Calculated properties

the reaction CH3CHCHCH2* → CH2CHCHCH2* + H* on Ru(10-11); r2SCAN+rVV10//rev-vdW-DF2 (remark: the same calculation in rev-vdW-DF2 missed its lab check); activation barrier from the adsorbed reactant 0.28 eV
fluorinated SiO$_2$ Si-F scission by H2O with NH$_3$ as the assisting species (Si(OSiH$_3$)$_3$-F cluster, aq.), with 3 extra explicit water molecules and 1 M etchant, via an associative route; r2SCAN-D4/SMD//B3LYP-D4 (remark: this method missed its lab check); Gibbs energy of the reactant complex relative to the separated reactants (25 °C) 28.1 kJ/mol; Gibbs energy of the first transition state relative to the separated reactants (Si-O forms, 25 °C) 45.4 kJ/mol; Gibbs energy of the first intermediate relative to the separated reactants (adduct, 25 °C) 31.7 kJ/mol; Gibbs energy of the second intermediate relative to the separated reactants (adduct, 25 °C) 6.6 kJ/mol; Gibbs energy of the third transition state relative to the separated reactants (Si-F breaks, 25 °C) 19.9 kJ/mol; Gibbs energy of the product complex relative to the separated reactants (25 °C) -4.0 kJ/mol